Computed values

Q: What does r2SCAN give for PtCuO2 (space group Pmna) (at 600 K)?
A: The wavenumber below which vibrational modes carry 50% of the heat current is 59 1/cm and the wavenumber below which vibrational modes carry 90% of the heat current is 150 1/cm.

Task: estimate the r2SCAN result for Ca3SbN (space group Pm-3m) (at 300 K).
Answer: wavenumber below which vibrational modes carry 50% of the heat current 82 1/cm and wavenumber below which vibrational modes carry 90% of the heat current 244 1/cm

Task: estimate the r2SCAN+rVV10 result for Pb2BiAuTe2S3 (space group Pmmn) (at 300 K).
Answer: wavenumber below which vibrational modes carry 50% of the heat current 42 1/cm and wavenumber below which vibrational modes carry 90% of the heat current 147 1/cm

Task: estimate the r2SCAN result for epsilon-InNi (at 300 K).
Answer: wavenumber below which vibrational modes carry 50% of the heat current 80 1/cm and wavenumber below which vibrational modes carry 90% of the heat current 164 1/cm

Task: estimate the r2SCAN+U result for CrBiSbO6 (space group P42nm) (at 600 K).
Answer: wavenumber below which vibrational modes carry 50% of the heat current 62 1/cm and wavenumber below which vibrational modes carry 90% of the heat current 186 1/cm

Task: estimate the r2SCAN+rVV10 result for ZrAg2Cs2Te4 (space group C222) (at 300 K).
Answer: wavenumber below which vibrational modes carry 50% of the heat current 24 1/cm and wavenumber below which vibrational modes carry 90% of the heat current 51 1/cm

Task: estimate the r2SCAN+U result for SnMnTeO6 (space group P-31c) (at 600 K).
Answer: wavenumber below which vibrational modes carry 50% of the heat current 70 1/cm and wavenumber below which vibrational modes carry 90% of the heat current 225 1/cm

Task: estimate the r2SCAN+rVV10 result for AgGaSe2 (silver gallium selenide) (space group P-4m2) (at 300 K).
Answer: wavenumber below which vibrational modes carry 50% of the heat current 58 1/cm and wavenumber below which vibrational modes carry 90% of the heat current 133 1/cm

Task: estimate the r2SCAN+U result for Mo3Ca2O8 (space group P63mc) (at 600 K).
Answer: wavenumber below which vibrational modes carry 50% of the heat current 61 1/cm and wavenumber below which vibrational modes carry 90% of the heat current 187 1/cm

Task: estimate the r2SCAN result for GaScCaS4 (space group Imma) (at 600 K).
Answer: wavenumber below which vibrational modes carry 50% of the heat current 57 1/cm and wavenumber below which vibrational modes carry 90% of the heat current 149 1/cm

Task: estimate the r2SCAN result for Ho2ZnS4 (space group Pnma) (at 300 K).
Answer: wavenumber below which vibrational modes carry 50% of the heat current 31 1/cm and wavenumber below which vibrational modes carry 90% of the heat current 73 1/cm

Q: What does r2SCAN give for Na2ZnPO5H (space group P21/c) (at 300 K)?
A: The wavenumber below which vibrational modes carry 50% of the heat current is 43 1/cm and the wavenumber below which vibrational modes carry 90% of the heat current is 149 1/cm.

Q: What does r2SCAN+rVV10 give for diindium pentatelluride(I) (at 600 K)?
A: The wavenumber below which vibrational modes carry 50% of the heat current is 25 1/cm and the wavenumber below which vibrational modes carry 90% of the heat current is 65 1/cm.

Q: What does r2SCAN+rVV10 give for ThAg2Ba2Se5 (space group C2/m) (at 300 K)?
A: The wavenumber below which vibrational modes carry 50% of the heat current is 26 1/cm and the wavenumber below which vibrational modes carry 90% of the heat current is 75 1/cm.

Q: What does r2SCAN+rVV10 give for PdBa4P2 (space group I-42d) (at 300 K)?
A: The wavenumber below which vibrational modes carry 50% of the heat current is 30 1/cm and the wavenumber below which vibrational modes carry 90% of the heat current is 79 1/cm.

Task: estimate the r2SCAN result for Mo3Se4 (space group R-3) (at 300 K).
Answer: wavenumber below which vibrational modes carry 50% of the heat current 30 1/cm and wavenumber below which vibrational modes carry 90% of the heat current 61 1/cm